Calculated properties

We ran MVS on the (11-20) surface of Ir3Zn [P-6m2] (6.8 Å film) and found that its work function Φ is 4.48 eV. When a (010) slab of FeSr2BaO5 (thickness ≈ 12 Å, indices referred to the ordered cell, S substituted for the outermost O) is calculated with vdW-DF-cx (remark: doubtful), the work function Φ is 3.33 eV. When the (10-10) surface plane of hexagonal Ga2MnMg6 [P-62m] (6.9-Å-thick slab) is calculated with DFT-HSE06 (remark: not the ground state), the work function Φ is 3.77 eV. We ran DFT (LDA) on the (110) surface plane of monoclinic Cr2FeSe4 [C2/m] (6.8-Å-thick slab) and found that its work function Φ is 4.95 eV. We ran DFT-HSE06 on the (110) surface of Pd3Te2 [Cmcm] (7.4 Å film) and found that its work function Φ is 4.81 eV. When the (010) surface plane of orthorhombic Au3YCa2 [Cmmm] (7.6-Å-thick slab) is calculated with DFT (LDA), the work function Φ is 2.34 eV. We ran DFT-HSE06 on the (11-20) surface plane of rhombohedral PdPt2Co [R-3m] (5.4-Å-thick slab) and found that its work function Φ is 5.03 eV. When a 2D sheet of rhombohedral Ti3ZrTe8 [R-3m] (3L) is calculated with DFT (LDA), the work function Φ is 5.20 eV. When the (110) surface plane of monoclinic MnCr5 [C2/m] (10.6-Å-thick slab) is calculated with DFT-PBEsol, the work function Φ is 4.10 eV. When the (100) surface plane of tetragonal Ba2O [P4/nmm] (10.1-Å-thick slab) is calculated with r2SCAN+SOC, the work function Φ is 2.13 eV. When the (110) surface plane of tetragonal CuY5Te4 [I4/m] (20.1-Å-thick slab) is calculated with DFT-PBEsol, the work function Φ is 3.47 eV. We ran DFT-PBEsol on the (11-20) surface of Pt2Pd7 [P-31m] (9.5 Å film) and found that its work function Φ is 5.20 eV. When a (0001) slab of Zn2Pt3 (~11 Å thick ({111} of the parent cubic lattice)) is calculated with LDA+SOC, the work function Φ is 5.38 eV. When the (001) surface plane of cubic Al12Co [Im-3] (7.4-Å-thick slab) is calculated with DFT-PBEsol, the work function Φ is 4.06 eV. When the (010) surface of Ni2Cu [C2/c] (8.6 Å film) is calculated with DFT-PBEsol, the work function Φ is 5.10 eV. We ran v2-sregTM on the (001) surface plane of orthorhombic MoTi [Pmmn] (8.9-Å-thick slab) and found that its work function Φ is 4.67 eV. When a (110) slab of RuTi (approx. thickness 9 Å, Al instead of the outermost Ti) is calculated with r2SCAN+rVV10, the work function Φ is 4.71 eV. When the (110) surface of Mg3HfNi4 [P4/mmm] (6.5 Å film) is calculated with DFT-PBEsol, the work function Φ is 4.16 eV. When a (110) slab of Ag4Au (approximately 9 Å thick, {210} in cubic notation, with copper replacing the outermost silver) is calculated with DFT-HSE06, the work function Φ is 4.18 eV. When a (101) slab of Ru2EuAs2 (approx. thickness 8 Å, Sb instead of the outermost As) is calculated with PBEsol+SOC, the work function Φ is 4.57 eV. When the (001) surface plane of tetragonal Zr4ScN4 [I4/m] (4.5-Å-thick slab) is calculated with DFT-PBEsol, the work function Φ is 2.63 eV. When a (001) slab of PdNb8 (approximately 14 Å thick, {110} in cubic notation, with zirconium replacing the outermost niobium) is calculated with DFT (LDA), the work function Φ is 4.54 eV. When the (110) surface of Ba4CaAg [P4/mmm] (8.7 Å film) is calculated with WC, the work function Φ is 0.86 eV. We ran DFT-r2SCAN on the (001) surface of CuPSe [Pnma] (8.0 Å film) and found that its work function Φ is 5.18 eV. We ran DFT-PBEsol on the (010) surface plane of monoclinic Pt2SrAs2 [P21/c] (4.5-Å-thick slab) and found that its work function Φ is 3.46 eV. When a 2D sheet of monoclinic Sn2NbS4Se2 [C2/m] (3L) is calculated with r2SCAN+D3(BJ), the work function Φ is 5.66 eV. When a 2D sheet of orthorhombic WNbSSe3 [Pmn21] (2L) is calculated with DFT (LDA) (remark: doubtful), the work function Φ is 5.79 eV. When the (100) surface of Ti6CoCu [I4/mmm] (4.2 Å film) is calculated with r2SCAN+rVV10, the work function Φ is 4.10 eV. We ran DFT-PBEsol on the (100) surface of Hf2Ni2Zn3 [C2/m] (12.3 Å film) and found that its work function Φ is 3.94 eV. We ran DFT-PBEsol on the (100) surface plane of tetragonal AlPt7Ge2 [I4/mmm] (4.0-Å-thick slab) and found that its work function Φ is 5.11 eV. We ran r2SCAN+rVV10 on the (100) surface plane of tetragonal Ag2SrGeSi [I4mm] (4.4-Å-thick slab) and found that its work function Φ is 3.46 eV. When a (110) slab of ZnAgPtSc (slab thickness of about 9 Å) is calculated with DFT-HSE06, the work function Φ is 4.07 eV.